[r2SCAN+rVV10] Cs2ThBr4Cl2 (C2/m): principal EFG component V_zz at the Cl site = 2.12 ×10²¹ V/m², electric field gradient asymmetry η at the chlorine nucleus = 0.68, abs(C_Q) for Cl = 4.20 MHz, max. NQR freq. (Cl) = 2.25 MHz
[r²SCAN] CaRuP (P4/nmm): principal EFG component V_zz at the Ca site = -1.48 ×10²¹ V/m², electric field gradient asymmetry η at the calcium nucleus = 0.00, abs(C_Q) for Ca = 1.46 MHz, max. NQR freq. (Ca) = 0.313 MHz, principal EFG component V_zz at the Ru site = 3.48 ×10²¹ V/m², electric field gradient asymmetry η at the ruthenium nucleus = 0.00
[r2SCAN+U] Ba2InWO6 (I4/mmm): principal EFG component V_zz at the Ba site = -3.53 ×10²¹ V/m², electric field gradient asymmetry η at the barium nucleus = 0.00, abs(C_Q) for Ba = 20.2 MHz, max. NQR freq. (Ba) = 10.1 MHz, principal EFG component V_zz at the In site = 4.32 ×10²¹ V/m², electric field gradient asymmetry η at the indium nucleus = 0.00
[r2SCAN+U+rVV10] RbSrCrCl6 (P-31c): principal EFG component V_zz at the Cl site = 11.5 ×10²¹ V/m², electric field gradient asymmetry η at the chlorine nucleus = 0.29, abs(C_Q) for Cl = 22.8 MHz, max. NQR freq. (Cl) = 11.5 MHz